First-principles data

## ordered Zr0.2Ti0.8N (space group C2/m)
PBEsol results
frequency of the lowest Γ-point optical mode (negative values denote imaginary frequencies): 178.8 cm⁻¹

## NbCo6Ge6 (space group P6/mmm)
r2SCAN results
DOS within ~0.4 eV of EF: 0.589 states/eV per atom

## ordered In0.5Ga0.5As0.5Sb0.5 (space group R3m)
PBE results
ΔHf: -0.13 eV/atom

## Hf4Zr6AlVN12 (space group C2)
PBEsol results
DOS within ~0.4 eV of EF: 0.342 states/eV per atom
spin polarization near the Fermi level: 10.67 %
ΔH_mix relative to Hf2Zr3VN6 (C2) and Hf2Zr3AlN6 (C2): 4.240 meV atom⁻¹

## ordered BaHf0.75Zr0.25S3 (space group P-1)
r2SCAN results
D_calc: 5.250 g cm⁻³
average nearest-neighbour interatomic distance: 2.650 Å
a: 7.012 Å
b: 7.064 Å
lattice parameter c: 9.965 Å
mean Zr–neighbor distance (6 nearest neighbors): 2.546 Å

## H6AlO4Cl (space group C2/c), S-for-Cl substitution, site fraction 1/4
HSE06@PBE results
calculated max. energy gap near EF: 3.581 eV
calculated gap between the highest occupied and lowest unoccupied levels: 2.111 eV
net spin magnetization integrated over the cell: 1 μB
largest on-site spin moment: 0.454 μB

## Nb6CN2 (space group P-3m1), neutral C interstitial, 36-atom cell, from the pure elements
PBEsol results
E_form: -0.55 eV

## CoCu5S8 (space group R-3m)
r2SCAN results
ΔHf: -0.21 eV/atom

## IrPdGe2 (space group Pmc21)
PET-OMat-S (machine-learned potential) results
remark: without LO-TO splitting
highest phonon wavenumber at q = 0 (without LO–TO splitting): 246 cm⁻¹

## C2Si (space group P3m1), (11-20) slab, film 8.8 angstroms in thickness
r2SCAN+rVV10 results
electron affinity (EA): 4.89 eV

## ordered AlSb0.75As0.25 (space group P-43m)
r2SCAN+D3(BJ) results
V/N: 27.4 A^3/atom

## RuNiSi2 (space group Pmn21)
r2SCAN+rVV10 results
remark: doubtful: it includes the strain energy of another functional's geometry
ΔHf: -0.60 eV/atom

## HfZrTiSe6, neutral vacancy on the Hf sublattice in a sheet, 36-atom simulation cell
revPBE results
work function Φ: 5.81 eV

## ScInO3 (space group R3c)
r2SCAN results
me*: 0.41 m_e

## Nb (niobium metal) (space group Im-3m), (110) slab, film 14.0 angstroms in thickness
PBEsol results
DOS within ~0.2 eV of EF: 1.434 states/eV per atom

## Hf2Ti2CN (space group Cmmm)
PBE results
a: 7.046 Å
b: 7.643 Å
lattice parameter c: 3.204 Å
D_calc: 9.213 g cm⁻³
average nearest-neighbour interatomic distance: 2.161 Å
shortest interatomic contact: 2.124 Å